monoclinic SbTeSe in C2/m, Pb atom occupying a Sb lattice site, sublattice concentration 1/12; DFT (PBEsol); substitution energy E_sub: 0.1 eV
orthorhombic Nb4BC in Fdd2; DFT (PBEsol); ΔEf: -0.4 eV/atom
orthorhombic PtMoTi3 in Cmcm, (001) facet, thickness t = 4.4 Å; r2SCAN meta-GGA; WF: 4.3 eV
triclinic La6Ge2Te3S in P-1, neutral La interstitial, periodic cell with 36 atoms; r2SCAN meta-GGA; electronic density of states near the Fermi level (within about 0.4 eV): 0.439 states/eV per atom
Cs4RhO4 in C2/m; HSE06 hybrid DFT; theoretical largest spacing between adjacent energy levels near the Fermi level: 2.389 eV; theoretical HOMO-LUMO energy gap ΔEHL: 2.389 eV; maximum local spin moment: 1.534 Bohr magnetons
tetragonal CrInCs2I5Cl in I4mm; r2SCAN meta-GGA (remark: not the ground state); net spin moment: 0.3 μ_B/atom
monoclinic ordered NiGe0.5Si0.5 in P21/m, (001) facet, thickness t = 11.3 Å; DFT-LDA; electronic density of states near the Fermi level (within about 0.2 eV): 0.429 states/eV per atom
trigonal Al3InN2P2 in P3m1, (11-20) facet, thickness t = 8.8 Å; vdW-DF-cx; ionization energy: 4.7 eV